* Ga₂PdRhSr (#119): r²SCAN Fermi-level DOS projected onto Sr 4d orbitals (per eV per Sr atom) 0.37, Fermi-level DOS projected onto Rh 4d orbitals (per eV per Rh atom) 0.36, Fermi-level DOS projected onto Pd 4d orbitals (per eV per Pd atom) 0.11, Fermi-level DOS projected onto Ga 4s orbitals (per eV per Ga atom) 0.053, Fermi-level DOS projected onto Ga 4p orbitals (per eV per Ga atom) 0.41